First-principles data

DFT-r2SCAN predicts that AgTaS3 (space group Cmcm) has a formation energy from the elements of -0.80 eV atom⁻¹. r2SCAN+rVV10 predicts that Li2BeO2 (space group Amm2) has a formation energy from the elements of -2.30 eV atom⁻¹. DFT-PBE predicts that NdNbB2S (space group P3m1) has a formation energy from the elements of -0.88 eV atom⁻¹. DFT-r2SCAN predicts that Ti4PtBi2 (space group I4/mcm) has a formation energy from the elements of -0.48 eV atom⁻¹. r2SCAN+rVV10 predicts that KH2SCl (space group Pmma) has a formation energy from the elements of -0.98 eV atom⁻¹. DFT-r2SCAN gives RbAgTe (space group Pmma) a formation energy from the elements of -0.72 eV atom⁻¹. DFT-PBE gives Cs3BiBr6 (space group P2_1/c) a formation energy from the elements of -1.44 eV atom⁻¹. r2SCAN+U predicts that Ba2VWO6 (space group Fm-3m) has a formation energy from the elements of -2.86 eV atom⁻¹. r2SCAN+U predicts that Fe5Ge3O12 (space group P1) has a formation energy from the elements of -1.73 eV atom⁻¹. DFT-PBE predicts that NdTl (space group P4/mmm) has a formation energy from the elements of -0.39 eV atom⁻¹. DFT-PBE gives BaBiO2I (space group Cmcm) a formation energy from the elements of -1.84 eV atom⁻¹. DFT-r2SCAN gives ScNiAl5Si (space group R3m) a formation energy from the elements of -0.29 eV atom⁻¹. DFT-r2SCAN predicts that TiV3C4 (space group I4/mmm) has a formation energy from the elements of -0.64 eV atom⁻¹. r2SCAN+rVV10 predicts that RbSbO3 (space group Cmmm) has a formation energy from the elements of -1.73 eV atom⁻¹. DFT-r2SCAN gives TlTaF6 (space group Fm-3m) a formation energy from the elements of -3.18 eV atom⁻¹. DFT-r2SCAN gives CaLu2O4 (space group Fd-3m) a formation energy from the elements of -3.64 eV atom⁻¹. DFT-r2SCAN gives Ta2MoOs (space group Fm-3m) a formation energy from the elements of -0.45 eV atom⁻¹. DFT-r2SCAN predicts that TlCdVO4 (space group Cm) has a formation energy from the elements of -1.86 eV atom⁻¹. DFT-r2SCAN predicts that Cs2MgSn4 (space group F-43m) has a formation energy from the elements of -0.25 eV atom⁻¹. DFT-r2SCAN gives Sr4Pt5Sn3 (space group Amm2) a formation energy from the elements of -0.82 eV atom⁻¹. r2SCAN+rVV10 predicts that PbBi4Te7 (space group P-3m1) has a formation energy from the elements of -0.31 eV atom⁻¹. Measurements on PbBi4Te7 (P-3m1) find a formation enthalpy of -0.193 eV/atom. DFT-r2SCAN gives VNi6Al (space group P4/mmm) a formation energy from the elements of -0.35 eV atom⁻¹. r2SCAN+U gives Cu3CoO6 (space group R-3) a formation energy from the elements of -0.71 eV atom⁻¹. DFT-HSE06 gives Cs2Ag2ZnP2 (space group C2/m) a formation energy from the elements of -0.38 eV atom⁻¹.